Calculated properties

IGZO (P2/m, #10), hydrogen-vacancy pair (Hᵢ–V_O), Ga and Zn ordered in rows, charge +1, Cs symmetry by DFT (r2SCAN) → H–Ga bond length at the defect (84-site supercell, single k-point) 1.787 Å, total spin moment m_spin 0 Bohr magnetons
corundum (alumina), hydrogen-gallium pair (Hᵢ–Ga_Al), charge -1, C3 symmetry by HSE06 at r2SCAN's lattice → H–Ga bond length at the defect 1.582 Å